DFT results

Zr5NbC2N4 (space group Amm2)
functional: GGA-PBEsol
E_f: -1.1 eV/atom

Nb2CuSn intermetallic (space group #123)
functional: HSE12s
remark: without LO-TO splitting
highest optical phonon frequency at Γ: 255 cm^-1

BeMg3Te4 (beryllium magnesium telluride) (space group #215)
functional: SCAN
calculated bandgap energy: 2.9 eV

ordered Sc0.5Al0.5N (space group #115), -1% biaxial strain in the (001) plane
functional: GGA-PBEsol
average volume per atom: 12 A^3/atom

WPd3 intermetallic (space group #194)
functional: MACE-MPA-0 (machine-learned potential)
wavenumber of the lowest-lying optical phonon at the Brillouin zone centre (negative if imaginary): 75.26 cm^-1

TaCuNi intermetallic (space group #194)
functional: HISS
DOS within ~0.2 eV of EF: 0.498 states/eV per atom

TlMgGaI2Br4 (space group #5)
functional: AM05
reciprocal of the direction-averaged inverse hole effective mass: 0.855 m_e

1T-HfSe2 (space group #164)
functional: r2SCAN+D3(BJ)
wavenumber of the lowest-lying optical phonon at the Brillouin zone centre (negative if imaginary): 105.6 cm^-1
directionally averaged lattice thermal conductivity κL at room temperature: 8.585 W/m-K
κL (⊥ c, 300 K): 11.96 W/m-K
average κL at room temperature (isotopically pure): 8.678 W/m-K

ordered ZnSe0.25Te0.75 (space group #156)
functional: HSE06 hybrid DFT
wavenumber of the lowest-lying optical phonon at the Brillouin zone centre (negative if imaginary): 35.67 cm^-1

YScGe2O7 (space group #5), -2.4% biaxial strain in the (001) plane
functional: r2SCAN meta-GGA
wavenumber of the lowest-lying optical phonon at the Brillouin zone centre (negative if imaginary): 64.89 cm^-1

HfV2S6 (hafnium vanadium sulfide) (space group #162)
functional: DFT-LDA
DOS within ~0.2 eV of EF: 0.637 states/eV per atom
spin polarisation near the Fermi level: 47.81 %
maximum spin magnetic moment on a single atom: 0.814 μB

BiSbAlS4Br (space group #8)
functional: B1WC
calculated bandgap energy: 2.3 eV

ordered Ge0.5Si4.5C (space group #25), +0.8% uniaxial strain along [100]
functional: rev-vdW-DF2
DOS within ~0.4 eV of EF: 0.049 states/eV per atom

ordered Mg0.5Zn0.5Se (space group #8)
functional: r2SCAN meta-GGA
effective mass of electrons: 0.17 m_e

Heusler-type Mn3Si
functional: PBEsol+DMFT
largest local d moment surviving at long times in the paramagnet: 2.235 μB
largest instantaneous d-shell magnetic moment: 2.706 μB

Ti2Ru3P2 (titanium ruthenium phosphide) (space group #160)
functional: GGA-PBEsol
single-crystal elastic constant C13: 174.9 GPa
single-crystal elastic constant C33: 323.5 GPa
single-crystal elastic constant C44: 77.77 GPa
Poisson's ratio (Voigt–Reuss–Hill average): 0.335
polycrystalline P-wave velocity: 6.630 km/s
polycrystalline shear wave velocity: 3.304 km/s

CdY2Ag intermetallic (space group #123), -2.4% biaxial strain in the (001) plane
functional: r2SCAN meta-GGA
(001) out-of-plane strain: 3.818 %

TiRhSn (space group P63/mmc)
functional: r2SCAN meta-GGA
calculated density: 8.907 g/cc
mean nearest-neighbor separation: 2.685 Å
cell parameter a: 4.572 Å
length of lattice vector c: 5.549 Å
average distance from the Sn site to its 11 nearest neighbors: 2.851 Å

Rb3ClBr2 (space group #71)
functional: HSE06 hybrid DFT
highest Γ-point phonon frequency of the simulation cell: 116.9 cm^-1

Cu7Ga intermetallic (space group #225)
functional: WC
average volume per atom: 12 A^3/atom

Sc2TiPt3 intermetallic (space group #71)
functional: GGA-PBEsol
E_f: -1.1 eV/atom

GeBi4STe6 (space group #164)
functional: DFT-LDA
reciprocal of the direction-averaged inverse hole effective mass: 0.182 m_e

bct Si (space group I4/mmm), +1.5% uniaxial strain along [001]
functional: WC
E_strain: 2.374 meV atom⁻¹
applied uniaxial stress (σ > 0 for tension): 2.354 GPa

Zr2AlB6 (zirconium aluminum boride) (space group #166)
functional: PET-OMAD-S (machine-learned potential)
bulk modulus B0: 210 GPa